First-principles data

1. Rb6I3Br2Cl in C2/m: r2SCAN with spin–orbit coupling spin-splitting energy ΔE (VB) 0.00 meV, linear-in-k valence-band spin-splitting parameter 0.00 eV Å, spin splitting of the conduction band 0.00 meV, spin-splitting coefficient α for conduction electrons 0.00 eV Å
2. BeP2 in P21/c: r2SCAN with spin–orbit coupling spin-splitting energy ΔE (VB) 0.00 meV, linear-in-k valence-band spin-splitting parameter 0.00 eV Å, spin splitting of the conduction band 0.00 meV, spin-splitting coefficient α for conduction electrons 0.00 eV Å
3. PdBa2O3 in Immm: r2SCAN with spin–orbit coupling spin-splitting energy ΔE (VB) 0.00 meV, linear-in-k valence-band spin-splitting parameter 0.00 eV Å, spin splitting of the conduction band 0.00 meV, spin-splitting coefficient α for conduction electrons 0.00 eV Å
4. C6H13N3O2S in P-1: r2SCAN with spin–orbit coupling spin-splitting energy ΔE (VB) 0.00 meV, linear-in-k valence-band spin-splitting parameter 0.00 eV Å, spin splitting of the conduction band 0.00 meV, spin-splitting coefficient α for conduction electrons 0.00 eV Å
5. TlLiRbF5 in C2/c: r2SCAN with spin–orbit coupling spin-splitting energy ΔE (VB) 0.00 meV, linear-in-k valence-band spin-splitting parameter 0.00 eV Å, spin splitting of the conduction band 0.00 meV, spin-splitting coefficient α for conduction electrons 0.00 eV Å
6. P4S6 in P21/m: r2SCAN with spin–orbit coupling spin-splitting energy ΔE (VB) 0.00 meV, linear-in-k valence-band spin-splitting parameter 0.00 eV Å, spin splitting of the conduction band 0.00 meV, spin-splitting coefficient α for conduction electrons 0.00 eV Å
7. RbLiTlCl3 in P21/m: r2SCAN with spin–orbit coupling spin-splitting energy ΔE (VB) 0.00 meV, linear-in-k valence-band spin-splitting parameter 0.00 eV Å, spin splitting of the conduction band 0.00 meV, spin-splitting coefficient α for conduction electrons 0.00 eV Å
8. Ba4KB3N6 in Im-3m: r2SCAN with spin–orbit coupling spin-splitting energy ΔE (VB) 0.00 meV, linear-in-k valence-band spin-splitting parameter 0.00 eV Å, spin splitting of the conduction band 0.00 meV, spin-splitting coefficient α for conduction electrons 0.00 eV Å
9. Ge3PO4F3 in R3: r2SCAN with spin–orbit coupling spin-splitting energy ΔE (VB) 4 meV, spin splitting of the conduction band 0.00 meV, spin-splitting coefficient α for conduction electrons 0.10 eV Å
10. Be2SrF6 in C2/c: r2SCAN with spin–orbit coupling spin-splitting energy ΔE (VB) 0.00 meV, linear-in-k valence-band spin-splitting parameter 0.00 eV Å, spin splitting of the conduction band 0.00 meV, spin-splitting coefficient α for conduction electrons 0.00 eV Å
11. PbKAs in P63mc: r2SCAN with spin–orbit coupling spin-splitting energy ΔE (VB) 130 meV, spin splitting of the conduction band 280 meV, spin-splitting coefficient α for conduction electrons 2.3 eV Å
12. LaCaLiS3 in Pnma: r2SCAN with spin–orbit coupling spin-splitting energy ΔE (VB) 0.00 meV, linear-in-k valence-band spin-splitting parameter 0.00 eV Å, spin splitting of the conduction band 0.00 meV, spin-splitting coefficient α for conduction electrons 0.00 eV Å
13. AuScS2 in C2/c: r2SCAN with spin–orbit coupling spin-splitting energy ΔE (VB) 0.00 meV, linear-in-k valence-band spin-splitting parameter 0.00 eV Å, spin splitting of the conduction band 0.00 meV, spin-splitting coefficient α for conduction electrons 0.00 eV Å
14. Li2HgZnCl6 in R3: r2SCAN with spin–orbit coupling spin-splitting energy ΔE (VB) 7 meV, spin splitting of the conduction band 0.00 meV
15. PdCl3 in C2/c: r2SCAN with spin–orbit coupling spin-splitting energy ΔE (VB) 0.00 meV, linear-in-k valence-band spin-splitting parameter 0.00 eV Å, spin splitting of the conduction band 0.00 meV, spin-splitting coefficient α for conduction electrons 0.00 eV Å
16. Al3SrLiN4 in P-1: r2SCAN with spin–orbit coupling spin-splitting energy ΔE (VB) 0.00 meV, linear-in-k valence-band spin-splitting parameter 0.00 eV Å, spin splitting of the conduction band 0.00 meV, spin-splitting coefficient α for conduction electrons 0.00 eV Å
17. VCa5N5 in Pbcm: r2SCAN with spin–orbit coupling spin-splitting energy ΔE (VB) 0.00 meV, linear-in-k valence-band spin-splitting parameter 0.00 eV Å, spin splitting of the conduction band 0.00 meV, spin-splitting coefficient α for conduction electrons 0.00 eV Å
18. Ba7HfB6O18 in R-3: r2SCAN with spin–orbit coupling spin-splitting energy ΔE (VB) 0.00 meV, linear-in-k valence-band spin-splitting parameter 0.00 eV Å, spin splitting of the conduction band 0.00 meV, spin-splitting coefficient α for conduction electrons 0.00 eV Å
19. Sr3TeO6 in P21/c: r2SCAN with spin–orbit coupling spin-splitting energy ΔE (VB) 0.00 meV, linear-in-k valence-band spin-splitting parameter 0.00 eV Å, spin splitting of the conduction band 0.00 meV, spin-splitting coefficient α for conduction electrons 0.00 eV Å
20. SrGe2Br6 in P21/c: r2SCAN with spin–orbit coupling spin-splitting energy ΔE (VB) 0.00 meV, linear-in-k valence-band spin-splitting parameter 0.00 eV Å, spin splitting of the conduction band 0.00 meV, spin-splitting coefficient α for conduction electrons 0.00 eV Å
21. TaCaBO5 in C2/c: r2SCAN with spin–orbit coupling spin-splitting energy ΔE (VB) 0.00 meV, linear-in-k valence-band spin-splitting parameter 0.00 eV Å, spin splitting of the conduction band 0.00 meV, spin-splitting coefficient α for conduction electrons 0.00 eV Å
22. alfredopetrovite (Al2(SeO3)3·6H2O): r2SCAN with spin–orbit coupling spin-splitting energy ΔE (VB) 1 meV, spin splitting of the conduction band 0.00 meV
23. Y5FrS8 in C2/m: r2SCAN with spin–orbit coupling spin-splitting energy ΔE (VB) 0.00 meV, linear-in-k valence-band spin-splitting parameter 0.00 eV Å, spin splitting of the conduction band 0.00 meV, spin-splitting coefficient α for conduction electrons 0.00 eV Å
24. MgGeF6·6H2O in P21/c: r2SCAN with spin–orbit coupling spin-splitting energy ΔE (VB) 0.00 meV, linear-in-k valence-band spin-splitting parameter 0.00 eV Å, spin splitting of the conduction band 0.00 meV, spin-splitting coefficient α for conduction electrons 0.00 eV Å